Computed values

compound, space group, method, remark, alloy formation enthalpy from the C2/m parent compounds Sr2Hf3S8 and Ba2Hf3S8 [meV per atom]
Ba1 Hf3 S8 Sr1, Cm, hybrid DFT (HSE06), doubtful: it includes the strain energy of another functional's geometry, 3.083